Calculated properties

| crystal | symmetry | theory | Weiss constant θ [K] |
|---|---|---|---|
| Sr2CoO4 | Cmce | r2SCAN+U | 288 |